Computed values

| crystal | case | method | remark | core-level O 1s binding-energy shift (relative to O bonded to C in gaseous CoCp(CO)2) [eV] |
|---|---|---|---|---|
| dehydrated amorphous SiO2 surface exposing strained silicon atoms and bearing 1.4 free OH groups per square nanometer | O atom (bonded to C; one of 2 alike) of intact adsorbed CoCp(CO)2, at a coverage of 0.69/nm² | HSE06 ΔSCF on r²SCAN+rVV10 geometries | not checked against measurements; one small patch, and a learned potential made the glass; the surface is metastable, as it has a lower form; at best metastable, as a reacted form is lower | 1.13 |